Simulation summary

1. Ga5PdMg in P4/mmm, no. 123: r²SCAN colour CIELAB (L*) 88, colour CIELAB (a*) 5, colour CIELAB (b*) -1, colour CIELAB (C*) 5
2. NH4NbO(C2O4)2·4H2O in P21/m: r2SCAN+rVV10 electron density of states mass 13 m_e, effective density of conduction states at 300 K 1.2e+21 per cm³, distance to the next conduction band 0.00 eV, hole mass 8.6 m_e, hole density of states mass 12 m_e, effective density of valence states at 300 K 1.1e+21 per cm³
3. Zn5Rh2 in Pbam, no. 55: r²SCAN resistivity times mean free path along worst axis 32.5 ×10⁻¹⁶ Ω m²
4. MgLa14Sr in P4/mmm, no. 123: r²SCAN mean Bader basin volume (Sr) 25.5 Å³, mean Bader basin volume (La) 38.1 Å³, mean Bader basin volume (Mg) 31.3 Å³
5. Ti2TeS2 in P21/m, no. 11: r²SCAN elastic constant (C11) 73.3 GPa, elastic constant (C12) 23.0 GPa, elastic constant (C13) 25.9 GPa, elastic constant (C22) 118 GPa, elastic constant (C23) 34.1 GPa, elastic constant (C33) 96.7 GPa
6. UAg3I2F6 in C2/m, no. 12: r2SCAN+U hole mass (at 4° from the normal to the ab plane) 0.80 m_e, hole mass (along b) 1.2 m_e, hole mass (at 4° from a) 3.4 m_e
7. Ga7NiCa2 in P-4m2, no. 115: r²SCAN states at the Fermi level 0.32 per eV per atom
8. PuTl3Cl6 in P21/c, no. 14: r2SCAN+rVV10 site moments (Pu) 4.70 μB